a single Ir adatom at an A step (with a square microfacet) of Pd(111) by r²SCAN+rVV10 (remark: the adatom is metastable, as it's lower once it enters or rearranges the surface; functionals disagree on its spin; the slab's magnetism may be an artefact) → adsorption energy difference between the foot of the step and the terrace (step minus terrace, negative if the step is favored) -1.315 eV
near-interface Si dangling-bond defect backed by one Si and two O in SiO2 on Si(111), 1.4 Å into the amorphous SiO2 from interface 1, total charge -1, reaction: Si-H + H in a bond of the channel → bare Si + H2 by HISS + transition-state theory with a kT/h prefactor (remark: one path at one site in one model; the bonds that change differ from those named; a lower spin state wasn't relaxed; the same calculation in HSE06 missed its lab check) → log10 of the forward rate constant (s⁻¹) from the ZPE-corrected barrier at 125 °C -10.2, log10 of the forward rate constant (s⁻¹) from the ZPE-corrected barrier at 400 °C -0.5, log10 of the backward rate constant in s⁻¹, including ZPE correction, at 125 °C 8.1, log10 of the backward rate constant in s⁻¹, including ZPE correction, at 400 °C 10.3
Cl-covered α-cristobalite SiO2(101) (Cl coverage = 4.9 nm⁻²), C atom (in CH3; bonded to 3 H, and to Si of the surface) of reacted AlMe2Cl (split into CH3AlCl2 (with Cl from the slab, on Cl) and CH3 (on Si)), coverage 0.61 per nm² by r²SCAN ΔSCF on r²SCAN+rVV10 geometries (remark: not checked against measurements; other products may be lower) → C 1s core-level shift (CLS) referenced to C coordinated by 3 H and Al in the free AlMe2Cl molecule -0.21 eV, initial-state C 1s core-level binding-energy shift (reference: C bonded to 3 H and Al in gaseous AlMe2Cl) 0.58 eV, C 1s CLS final-state contribution (ref. C bonded to 3 H and Al, gaseous AlMe2Cl) -0.79 eV
aqueous [AsO(C2H3O2)2(OH)2]⁻, trigonal bipyramidal, singlet, ligand bound by 2 carboxyl O; ligand, in any protonation state: acetate by ωB97M-V/SMD//B3LYP-D4 with no outer waters → Wiberg bond order of the As–O(carboxyl) bond 0.42, Wiberg bond index (WBI) of the As–oxo bond 1.14, WBI_min(As–OH) 0.78, largest As–hydroxide Wiberg bond order 0.79
Nb adatom on Ni(111) by r²SCAN+rVV10 (remark: this method missed its lab check on barriers) → surface migration energy by the hopping mechanism, easiest direction 0.132 eV
Al substituting for Co at the coincidence interface of Si-terminated CoSi2(111) with bcc Ta(110), one solute atom per 1.22 nm², matched at 5:8 surface cells, rotated by 24.7°, Ta strained by 0.5% and -1.5% by DFT (r2SCAN) (remark: not checked against measurements; an idealized interface, with no sites tried inside the Ta; the conductor would break within itself first) → substitutional-solute segregation energy to the CoSi2 fracture surface from bulk CoSi2 (negative for favorable segregation) -1.82 eV
the reaction AlH3(N(CH3)3)* → AlH2(N(CH3)3)* + H* on Al-terminated γ-TiAl(110) precovered with 8.8 Cl per nm², 1.37 nm² cell by RPBE//rev-vdW-DF2 (remark: the surface itself rearranges; the layer rearranges into a lower form than its reference; an adsorbed state may be short-lived; it may split as it lands; the layer has a lower arrangement that the search missed; counts from the reactant's rearranged layer; the search may have missed a lower arrangement of the layer; may include a further rebuilding of the surface; the layer is metastable; no saddle, as the path falls straight to the products) → E_max(proposed path) − E(adsorbed reactant) 0.57 eV
CoSi2 (space group Fm-3m), randomly distributed substitutional Ag on Co sites, 5.8 per 100 lattice sites, or 17% of the Co sites, atoms at rest, averaged over directions by LDA + Kubo-Greenwood on PBEsol geometries → electrical resistivity in the T → 0 limit 14.6 uOhm cm, ρ_res/c (c = defect concentration) 2.5 μΩ cm per % of sites
zinc-blende InP (space group F-43m), In antisite on the P site, net spin 0 μB at charge +4 and 1 μB at charge +3 by DFT (r2SCAN) (remark: one charge is never the lowest (negative U); one charge would lose its carrier to a band; such energies were too low in their lab check) → vertical emission energy for radiative electron capture at charge state +4 0.52 eV, vertical optical ionization energy, hole to the valence band, initial charge state +4 0.51 eV
wurtzite GaN, Pt in an interstitial position, charge +1, spin 1/2, about C1 symmetry, nucleus: Ga with 4 N at 1.92 to 1.98 Å and 1 Pt at 2.65 Å, 2.65 Å from the atom with the most spin by PBEsol on HSE06 geometries (remark: the sign means little, as η is near 1) → nuclear quadrupole coupling constant (NQCC) of gallium-69 17.0 MHz
Si(110), with one F on each top Si atom, etch step Br(g) → Br (on the site's own Si), with the surface's Si-Si parted (the first reaction of Br• near the Si-Si chain bond of (*Si)(*SiF)SiF2; once the site has reacted with 1 F2), 1.25 nm² cell by r²SCAN+rVV10 → bond length of the newly formed Si–Br bond in the product state 2.17 Å
bare monoclinic-phase HfO2 (001) substrate, surface O atom (bonded to 2 Hf, and to Si of the adsorbate; level with the adsorbate-free surface's top heavy atom) beside reacted SiH3(NiPr2) (split into C6H16NSi (on Hf and O) and H (on Hf)), coverage 0.95 per nm² by r²SCAN ΔSCF on r²SCAN+rVV10 geometries (remark: its lab check passed, but had no case like this; the surface is metastable, as it has a lower form; other products may be lower) → BE(O 1s) relative to E_vac of the surface prior to adsorption (single-line experimental calibration) 537.14 eV, O 1s core-level shift with respect to the substrate line 1.09 eV, initial-state contribution to the O 1s core-level shift relative to the substrate peak 0.58 eV, O 1s core-level shift from the substrate line (final-state part only) 0.51 eV